Computed values

Task: estimate the r2SCAN+rVV10 result for an atomically thin sheet of orthorhombic Nb$_2$S$_5$ (space group Pmmn, orthorhombic) (2 layers).
Answer: ionization energy 6.89 eV

Task: estimate the DFT (PBEsol) result for the (111) surface of SrH2 (space group Fm-3m) (10.2 Å film).
Answer: ionization energy 4.10 eV

Task: estimate the r2SCAN+rVV10 result for an atomically thin sheet of monoclinic SnPtSSe$_3$ (space group Pm, monoclinic) (1 layer) (remark: doubtful).
Answer: ionization energy 5.65 eV

Task: estimate the HSE06 hybrid DFT result for the (11-20) surface of CdHgS2 (space group P3m1) (8.3 Å film).
Answer: ionization energy 6.51 eV